Task: estimate the r2SCAN result for monoclinic Eu2(CO3)3 [C2].
Answer: average Bader charge of Eu 2.22 e, average Bader charge of C 2.38 e and average Bader charge of O -1.29 e

Q: What does r2SCAN give for monoclinic CsRbMoO4 [P21/m]?
A: The average Bader charge of Cs is 0.90 e, the average Bader charge of Rb is 0.87 e, the average Bader charge of Mo is 2.63 e and the average Bader charge of O is -1.10 e.